{"formula": "Fe₂CoAl₂Ga₂", "sg": "Cmm2, orthorhombic", "case": "2 + 2 superlattice", "xc": "PET-OMat-S (machine-learned potential)", "formation energy from the elements [eV per atom]": -0.26}
{"formula": "Sr2Li2BiSbTe6", "sg": "P-1", "case": "2 + 2 superlattice", "xc": "GGA-PBEsol", "formation energy from the elements [eV per atom]": -0.84}
{"formula": "Co₂HfSiGe", "sg": "I4mm, tetragonal", "case": "1 + 1 superlattice", "xc": "r²SCAN", "formation energy from the elements [eV per atom]": -0.54}
{"formula": "AuIn", "sg": "Pnma, orthorhombic", "xc": "r2SCAN+SOC", "remark": "doubtful: it includes the strain energy of another functional's geometry", "formation energy from the elements [eV per atom]": -0.27, "experiment": "AuIn (phase not stated): formation enthalpy -10.8 kcal/mol (298.15 K)"}
{"formula": "Na2GeO3", "sg": "Cmc21", "xc": "PBEsol+D3", "remark": "doubtful: it includes the strain energy of another functional's geometry", "formation energy from the elements [eV per atom]": -1.84}
{"formula": "CuAgP2N4", "sg": "I-4", "case": "1 + 1 superlattice", "xc": "r²SCAN", "remark": "doubtful: two programs disagree under PBEsol", "formation energy from the elements [eV per atom]": -0.24}
{"formula": "CsAuHgTe₂", "sg": "Cmme, orthorhombic", "xc": "vdW-DF3-opt2", "remark": "doubtful: it includes the strain energy of another functional's geometry", "formation energy from the elements [eV per atom]": -0.41}
{"formula": "scheelite-type barium tungsten oxide", "sg": "I4₁/a, tetragonal", "xc": "MS2", "remark": "doubtful: it includes the strain energy of another functional's geometry", "formation energy from the elements [eV per atom]": -2.65, "experiment": "formation enthalpy -407.7 kcal/mol (298 K)"}